First-principles data

GeNb2O7 in C2 by r²SCAN → density ρ 4.88 g/cm^3, energy above the convex hull of competing phases 51 meV atom⁻¹, atomisation energy per atom 6.18 eV atom⁻¹
Cl2Pd3Se4 in C2/m by HSE → calculated Eg^dir 1.46 eV